Calculations on TiTa6Nb2 (P-3m1) with HSE (remark: doubtful: it includes the strain energy of another functional's geometry) yield an E_f of 0.02 eV/atom.
With GGA-PBEsol, we obtain for Nb4InC2P (P-6m2) an E_f of -0.72 eV/atom.
With GGA-PBEsol, we obtain for Hg2MgO3 (Cmc2_1) an E_f of -1.06 eV/atom.
With GGA-PBEsol, we obtain for Mg2Cd3S3Se2 (Imm2) an E_f of -0.91 eV/atom.
Calculations on SrCa2As2P (Amm2) with GGA-PBEsol yield an E_f of -1.08 eV/atom.
With r²SCAN, we obtain for HfNb2MoC4 (C2/m) an E_f of -0.63 eV/atom.
With r²SCAN, we obtain for Ca2MgCu4 (I4/mcm) an E_f of -0.04 eV/atom.
Measurements on NiB (Cmcm) find a formation enthalpy of -46.4 kJ/mol (orthorhombic, 298 K). With r2SCAN+rVV10, we obtain for CrB-type nickel monoboride (remark: doubtful: it includes the strain energy of another functional's geometry) an E_f of -0.26 eV/atom.
With LDA, we obtain for Cu2Sb2Se5 (C2/m) (remark: doubtful: it includes the strain energy of another functional's geometry) an E_f of -0.04 eV/atom.
Calculations on Ta3Ir3RuAl (I4/mmm) with GGA-PBEsol yield an E_f of -0.61 eV/atom.
Calculations on Rh5Pt2 (I4/mmm) with r2SCAN+SOC (remark: doubtful: it includes the strain energy of another functional's geometry) yield an E_f of -0.01 eV/atom.
Calculations on AgCu7 (I4/mmm) with GGA-PBEsol yield an E_f of 0.05 eV/atom.
Calculations on Mg3Y3Au2Ga (P-62m) with MACE-MPA-0 (machine-learned potential) yield an E_f of -0.61 eV/atom.
With rMS-RPBEl, we obtain for SrBi2TiO6 (R3) (remark: doubtful: it includes the strain energy of another functional's geometry) an E_f of -1.90 eV/atom.
With r2SCAN+D3(BJ), we obtain for Cu2AlBSe4 (I-4) (remark: doubtful: it includes the strain energy of another functional's geometry) an E_f of -0.44 eV/atom.
Calculations on Zr4Ag (I4/m) with BEEF-vdW (remark: doubtful: it includes the strain energy of another functional's geometry) yield an E_f of 0.05 eV/atom.
Calculations on ordered Cd0.75Hg0.25S0.75Te0.25 (Pmm2) with LDA (remark: doubtful: it includes the strain energy of another functional's geometry) yield an E_f of -0.48 eV/atom.
With r2SCAN+D3(BJ)-ATM, we obtain for a 2D sheet of GeBiTe3 (P-31m) (1L) an E_f of -0.12 eV/atom.
With GGA-PBEsol, we obtain for TiTa5Pt2 (P-4m2) an E_f of -0.50 eV/atom.
Calculations on Co2Pt2Cu3 (C2/m) with HSE (remark: doubtful: it includes the strain energy of another functional's geometry) yield an E_f of -0.18 eV/atom.
With SevenNet-0 (machine-learned potential), we obtain for NbVS4 (C2/m) (remark: doubtful: it includes the strain energy of another functional's geometry) an E_f of -0.90 eV/atom.
Calculations on Cd4SeTe3 (Amm2) with r²SCAN yield an E_f of -0.60 eV/atom.
With GGA-PBEsol, we obtain for ordered Ga0.6Al0.4P0.8Sb0.1As0.1 (Pm) an E_f of -0.40 eV/atom.
Calculations on a 2D sheet of digallium pentatelluride (Ga2Te5) (C2/m) (1L) with r2SCAN+D4 yield an E_f of -0.21 eV/atom.
Calculations on Mg6ZnIn2 (P-62m) with r2SCAN+rVV10 yield an E_f of -0.11 eV/atom.
With GGA-PBEsol, we obtain for Mg2Ga2Al3 (C2/m) an E_f of -0.06 eV/atom.
With r²SCAN, we obtain for Be2Ge2PSbAs2 (P1) an E_f of -0.15 eV/atom.
Calculations on TaMo2 (Fd-3m) with PET-OMAD-S (machine-learned potential) yield an E_f of 0.01 eV/atom.
Calculations on Ti3GaO6 (R3) with optB88-vdW (remark: doubtful: it includes the strain energy of another functional's geometry) yield an E_f of -2.90 eV/atom.
Calculations on SrZn2GeSi (I4mm) with N12 (remark: doubtful: it includes the strain energy of another functional's geometry) yield an E_f of -0.30 eV/atom.
Calculations on RhMn3Se8 (P-3m1) with rVV10 yield an E_f of -0.42 eV/atom.
Calculations on TiTa4Nb5 (P4/mmm) with HSE (remark: doubtful: it includes the strain energy of another functional's geometry) yield an E_f of 0.04 eV/atom.